Simulation summary

surface-hydroxylated m-HfO$_{2}$($\bar{1}$11) (2.3 OH_t and 2.3 OH_br per nm²), surface Hf atom (bonded to 6 O, and to Cl of the adsorbate; 1.5 Å below the adsorbate-free surface's top heavy atom; one of 2 alike) beside reacted SiMeCl3 (split into CH3Cl2Si (on Hf and O) and Cl (on Hf)), coverage 0.76 per nm²; r2SCAN+rVV10 (remark: other products may be lower); shortest bond length Hf-O 1.99 Å; longest bond length Hf-O 2.43 Å; bond length Hf-Cl (to the adsorbate) 2.49 Å
amorphous SiO$_{2}$ surface with Si-CH$_{3}$ species at an areal density of 4.1 nm⁻², Hf atom (bonded to 4 O, and to O of the surface) of intact adsorbed Hf(OEt)4, coverage 0.34 per nm²; r2SCAN+rVV10 (remark: one small patch, and a learned potential made the glass); shortest bond length Hf-O 1.92 Å; longest bond length Hf-O 1.96 Å; bond length Hf-O (to the surface) 2.65 Å; height above the adsorbate-free surface's top heavy atom 1.0 Å